Computed values

PBEsol predicts that Rh₂NiCu₄ (I4/mmm, #139) has a formation energy of 0.3 eV per atom. LDA gives Pb4Se3Te (Pmmm) (remark: doubtful: it includes the strain energy of another functional's geometry) a formation energy of -0.4 eV per atom. optPBE-vdW gives stannite Cu₂HgSnSe₄ (I4̄2m, #121) a formation energy of -0.3 eV per atom. AM05 gives Ga₅N₃Sb₂ (R3m, #160) (remark: doubtful: it includes the strain energy of another functional's geometry) a formation energy of -0.3 eV per atom.